Calculated properties

Formula & Symmetry & Case & Functional & Result & lab value \\
\hline
SrNi2Si & Pmmn & - & DFT-r2SCAN & calculated energy gap 0.00 eV & - \\
Ca2PF & Pnma & - & DFT-r2SCAN & net spin moment 0.00 μB/atom & - \\
NiMn2S3 & P6322 & - & r2SCAN+rVV10 & formation energy per atom -0.84 eV/atom & - \\
RbSnAs & P63mc & - & the RPA on formation and cohesion (on PBEsol's orbitals) & E_coh (RPA) 2.68 eV/atom & - \\
CsAu2Bi & I41/amd & - & r2SCAN+rVV10 & formation energy per atom -0.13 eV/atom & - \\
ZrNbRu2As2 & P-4m2 & - & DFT-PBEsol & net spin moment 0.00 μB/atom & - \\
LiAgFe2Te4 & I-42m & - & r2SCAN+rVV10 & maximum local magnetic moment 3.44 μB; J_s 0.00 T; energy by which FM order is favored over the best competing order -365.8 meV per magnetic atom & - \\
Na2Cr2O7 & C2/m & - & DFT-r2SCAN & formation energy per atom -1.96 eV/atom & Na2Cr2O7 (P-1): formation enthalpy -1967 kJ/mol (298 K) \\
AcPt2Al3 & C2/m & - & DFT-r2SCAN & density ρ 9.83 g/cm3; formation energy with respect to competing phases 20 meV/atom; atomisation energy per atom 5.35 eV/atom; total density of states (TDOS) at E_F 0.43 per eV per atom & - \\
Na2TlGdCl6 & R-3 & - & r2SCAN+rVV10 & cell volume per atom 29.5 Å3/atom & - \\
Fe2RhSi & P42/mmc & - & DFT-r2SCAN & cell volume per atom 12.1 Å3/atom & - \\
NaMo2F6 & Cmme & - & r2SCAN+U & density ρ 3.49 g/cm3; formation energy with respect to competing phases 301 meV/atom; total density of states (TDOS) at E_F 0.10 per eV per atom & - \\
KTaS3 & P63mc & - & DFT-r2SCAN & density ρ 4.08 g/cm3; formation energy with respect to competing phases 32 meV/atom; atomisation energy per atom 4.81 eV/atom & - \\
Rb7Br9 & P2/m & start: HSE06 & GW (G0W0 from HSE06) & calculated energy gap 4.79 eV & - \\
MnAsO2F & Pmn21 & - & r2SCAN+U & density ρ 4.13 g/cm3 & - \\
EuCdSi & P-62m & - & DFT-r2SCAN & formation energy per atom -0.47 eV/atom & - \\